DFT results

Calculations on a (001) slab of MoAlB MAB phase (7.7 Å film) with r²SCAN+rVV10 yield a work function of 4.5 eV.
With revPBE, we obtain for the (110) surface of zinc-blende GaBi [F-43m] (11.2 Å film) (remark: doubtful) a work function of 3.9 eV.
With r²SCAN+rVV10+SOC, we obtain for a sheet of PbSnSe2Te [R3m] (2 layers) (remark: doubtful) a work function of 6.0 eV.
Calculations on a (110)-oriented film of PtNiZn2 (about 9 Å thick ({101} on the underlying tetragonal axes), with Cu for the outermost Ni) with RPBE (remark: doubtful) yield a work function of 4.1 eV.